Density, by material and method

PbCu2(SeO3)3 (P-1). Calculations give 5.53 g/cm³ with r²SCAN and 5.54 g/cm³ with r²SCAN+U. Experiment gives 5.61 g/cm³ (triclinic, single crystal, X-ray density).

stibivanite (VSb2O5) (C2/c). Calculations give 5.4 g/cm³ with r²SCAN+U+rVV10, 5.14 g/cm³ with r²SCAN and 5.13 g/cm³ with r²SCAN+U. Experiment gives 5.12 g/cm³ (stibivanite) and 5.26 g/cm³ (stibivanite-2M, calculated from X-ray cell).

Ge (P43212). Calculations give 5.881 g/cm³ with GGA-PBEsol, 5.583 g/cm³ with GGA-PBE, 5.81 g/cm³ with HSE, 5.77 g/cm³ with r²SCAN and 5.99 g/cm³ with HSEsol. Experiment gives 5880 kg/m³, or 5.88 g/cm³ (γ, tP12, metastable, decompressed from high pressure).

Hg (R-3m). Calculations give 12.34 g/cm³ with r²SCAN. In the lab it is 14.26 g/cm³ (solid, single crystal, 227 K), 14.382 g/cm³ (rhombohedral) and 14.19 g/cm³ (solid, frozen solid).

MgFe2(PO4)2(OH)2·8H2O (P-1). Calculations give 2.39 g/cm³ with r²SCAN+U. Measurements give 2.38 g/cm³ (ushkovite, single crystal, measured specific gravity).

PuNbO4 (C2/c). Calculations give 8.37 g/cm³ with r²SCAN+U, 8.42 g/cm³ with HSE and 8.45 g/cm³ with r²SCAN. Measurements give 8.29 g/cm³ (monoclinic).

Na4MgSi2Se6 (C2). Calculations give 3.5 g/cm³ with r²SCAN, 3.52 g/cm³ with r²SCANh and 3.478 g/cm³ with HSE. Experiment gives 3.506 g/cm³ (monoclinic, from X-ray cell).

TlVO2(TeO3) (Pna21). Calculations give 6.18 g/cm³ with r²SCAN. Measurements give 6.103 g/cm³ (single crystal, calculated from X-ray cell, X-ray diffraction).